{"formula": "intermetallic PtCuAl", "sg": "C2/m", "xc": "r²SCAN", "interband ε2 (0.5 eV)": 50, "interband ε2 (0.75 eV)": 40, "interband ε2 (1 eV)": 28, "interband ε2 (1.25 eV)": 19, "interband ε2 (1.5 eV)": 15, "interband ε2 (2 eV)": 9.3}
{"formula": "intermetallic Ca₂Mg₃Pt₂Ga", "sg": "Cm", "xc": "r²SCAN", "interband ε2 (0.5 eV)": 103, "interband ε2 (0.75 eV)": 55, "interband ε2 (1 eV)": 31, "interband ε2 (1.25 eV)": 21, "interband ε2 (1.5 eV)": 18, "interband ε2 (2 eV)": 10}